Calculated properties

Crystal & Space group & System & Theory & Remark & Substitution energy E$_{sub}$ [eV] \\
\hline
Lu4Zr3O12 & P-1 & Hf substituting for Zr (site 2 of 2), 1 in 6 & r2SCAN & doubtful & -0.15 \\
Al$_{4}$Zr$_{2}$C$_{5}$ & No. 166 & iron replacing aluminum (Fe$_{Al}$) (site 2 of 2), site fraction 1/12 & HSE06 & - & 2.88 \\
ZrTa$_{2}$Si$_{2}$ & No. 127 & titanium replacing zirconium (Ti$_{Zr}$), site fraction 1/6 & MACE-MPA-0 (machine-learned potential) & - & -0.03 \\
CaAs2 & Pnma & Te substituting for As (7-fold site), 1 in 16 & r2SCAN+rVV10 & doubtful: it includes the strain energy of another functional's geometry & 0.49 \\
rock-salt SnSe & - & phosphorus replacing selenium (P$_{Se}$), site fraction 1/16 & TM & doubtful: it includes the strain energy of another functional's geometry & 0.94 \\
fluorite-type PtAl$_{2}$ & No. 225 & mercury replacing aluminum (Hg$_{Al}$), site fraction 1/16 & PBEsol & - & 1.63 \\
L12 CoPt$_{3}$ & - & bismuth replacing platinum (Bi$_{Pt}$), site fraction 1/24 & LDA & doubtful: it includes the strain energy of another functional's geometry & 1.22 \\
L12 TaRh$_{3}$ & - & titanium replacing rhodium (Ti$_{Rh}$), site fraction 1/24 & HSE06 & - & 0.15 \\
BaPdSiGe2 & I4mm & In on the Ge site (In(Ge)), substituted fraction x = 1/10 & PBEsol & - & 0.41 \\
RuIrNi$_{2}$Al$_{4}$ & No. 166 & copper replacing iridium (Cu$_{Ir}$), site fraction 1/4 & PBEsol & - & 1.18 \\
Y2CSe & P63/mmc & Cl substituting for Se, 1 in 8 & vdW-DF3-opt1 & doubtful: it includes the strain energy of another functional's geometry & -0.67 \\
MgCd$_{5}$SeTe$_{5}$ & No. 6 & phosphorus replacing tellurium (P$_{Te}$) (site 1 of 5), site fraction 1/10 & LDA & doubtful: it includes the strain energy of another functional's geometry & 1.39 \\
Sr2Zn5Sn3 & Cmm2 & Ca substituting for Sr (next to 4 Sn and 12 Zn), 1 in 6 & PET-MAD-S 1.6 (machine-learned potential) & - & 0.30 \\
HMnNiO$_{3}$ & No. 36 & aluminum replacing manganese (Al$_{Mn}$), site fraction 1/4 & r2SCAN & - & -2.65 \\
As$_{2}$Se$_{3}$ & - & sulfur replacing selenium (S$_{Se}$) (3-fold site) in a sheet, site fraction 1/27 & r2SCAN+D3(BJ)-ATM & - & 0.00 \\
Sr$_{4}$Mg$_{3}$ & No. 65 & indium replacing magnesium (In$_{Mg}$), site fraction 1/12 & HSE06 & doubtful & -0.74 \\
Co$_{2}$Al$_{5}$ & No. 194 & germanium replacing aluminum (Ge$_{Al}$) (next to 10 Al and 3 Co), site fraction 1/20 & LDA & doubtful: it includes the strain energy of another functional's geometry & 0.76 \\
IrSn & No. 164 & cadmium replacing iridium (Cd$_{Ir}$), site fraction 1/18 & PBEsol & - & 0.37 \\
ordered Mg$_{0.25}$Cd$_{0.75}$Se$_{0.25}$Te$_{0.75}$ & No. 38 & bromine replacing selenium (Br$_{Se}$), site fraction 1/4 & PBEsol & - & 0.56 \\
SrGa$_{3}$Al$_{4}$ & No. 123 & silicon replacing aluminum (Si$_{Al}$), site fraction 1/16 & PBEsol & doubtful & 0.48 \\
La$_{4}$Te$_{7}$ & No. 35 & bromine replacing tellurium (Br$_{Te}$) (5-fold site), site fraction 1/21 & rev-vdW-DF2 & doubtful: it includes the strain energy of another functional's geometry & -0.67 \\
AuK₅P₂ & #194 & Rb-on-K substitution (next to 7 K and 4 P), 1 in 30 & HSE06 & - & 0.08 \\
Hf$_{6}$PtSn & No. 200 & iridium replacing platinum (Ir$_{Pt}$), site fraction 1/4 & PBEsol & - & 0.57 \\
Rh$_{5}$PdSe$_{8}$ & No. 22 & tellurium replacing selenium (Te$_{Se}$) (next to 1 Pd and 3 Rh), site fraction 1/16 & r2SCAN & - & 0.21 \\
WO$_{3}$ & No. 129 & gallium replacing tungsten (Ga$_{W}$), site fraction 1/8 & PET-MAD-S 1.6 (machine-learned potential) & - & 8.83 \\
Ta3Nb4 & I4/mmm & W substituting for Ta (site 1 of 2), 1 in 15 & BEEF-vdW & - & -0.07 \\
phi-AgIn2 & I4/mcm & Zr substituting for In, 1 in 16 & r2SCAN & - & -0.01 \\
ordered Hf$_{0.5}$Ti$_{0.5}$Te$_{2}$ & No. 164 & iodine replacing tellurium (I$_{Te}$) (site 2 of 4), site fraction 1/24 & mBEEF & doubtful: it includes the strain energy of another functional's geometry & -0.27 \\
Mn$_{3}$Al$_{4}$ & No. 139 & zinc replacing manganese (Zn$_{Mn}$) (8-fold site), site fraction 1/15 & PBEsol & - & 1.44 \\
ZrSeTe & No. 8 & chlorine replacing tellurium (Cl$_{Te}$) (site 1 of 4), site fraction 1/12 & r2SCAN+D3(BJ) & - & -1.42 \\
CaTiF$_{6}$ & No. 12 & yttrium replacing calcium (Y$_{Ca}$), site fraction 1/4 & PBEsol & - & -0.35 \\
ordered In$_{0.25}$Ga$_{0.75}$P$_{0.875}$As$_{0.125}$ & No. 160 & cadmium replacing gallium (Cd$_{Ga}$) (site 6 of 6), site fraction 1/18 & LDA & doubtful: it includes the strain energy of another functional's geometry & 1.43 \\